| Formula | Space group | System | Functional | r2SCAN Boltzmann-transport lattice thermal conductivity κ$_{l}$ along the best-conducting direction at 500 K [W/(m·K)] | Isotopically pure average lattice thermal conductivity at 500 K (r2SCAN, BTE) [W/(m·K)] | Four-phonon contribution to the total scattering rate of heat-carrying phonons at 500 K (BTE, r2SCAN) [%] | Phonon mean free path at which the normalized cumulative κ$_{L}$ reaches 0.5 (BTE with r2SCAN, T = 500 K) [nm] | κ$_{L}$ along a at 500 K (BTE, r2SCAN) [W/(m·K)] | b-axis lattice thermal conductivity at 500 K from the Boltzmann transport equation with r2SCAN [W/(m·K)] |
|---|---|---|---|---|---|---|---|---|---|
| Zn2AlTaN4 | I-4 | temperature: 500, grain: 100 | r²SCAN | 24.99 | 24.89 | 9.0 | 130.2 | 24.21 | 24.21 |
| orthorhombic MgAl$_{2}$SiN$_{4}$ | Pmn2$_{1}$, no. 31 | temperature: 500 | r2SCAN+rVV10 | 55.01 | 54.06 | 3.8 | 110.0 | 52.83 | 50.78 |
| gallium nitride (GaN) | - | temperature: 500 | r²SCAN | 125.73 | 149.74 | 13.3 | 185.0 | 125.73 | 125.73 |
| rhombohedral K$_{3}$Nd$_{4}$InTe$_{8}$ | R-3m, no. 166 | temperature: 500 | r2SCAN+rVV10 | 0.89 | 0.81 | 25.9 | 5.9 | 0.89 | 0.89 |